DFT results

Q: What does rev-vdW-DF2 give for Ca2 I1 Sb1 in R3m, No. 160?
A: The atomic volume is 34.8 Å³ per atom.